formula, functional, remark, Ta-N bond length in the transition state (breaking bond) [Å], total net Bader charge of the adsorbed species in the TS geometry [e], ΔZPE‡ (forward) [eV]
reaction Ta(N(CH3)2)2(NH)* → Ta(N(CH3)2)2* + NH* on N-terminated ε-TaN(10-11), rev-vdW-DF2, "the saddle has no imaginary mode on a rigid slab; the barrier may be too low, as DFT didn't follow the whole path", 3.27, -0.46, -0.02